Ge(100)-(2×1) passivated with one H per dimer atom, in which 6.3 H/nm² have been swapped for F, reaction H(surface) + HF(g) → F(surface) + H2(g), 1.28 nm² cell; RPBE//r2SCAN+rVV10 (remark: r2SCAN+rVV10 missed its lab check on metals); average ΔE of reaction over the coverage range from zero to the present coverage -0.20 eV; mean ΔE_rxn from 4.7 nm⁻² up to this coverage -0.09 eV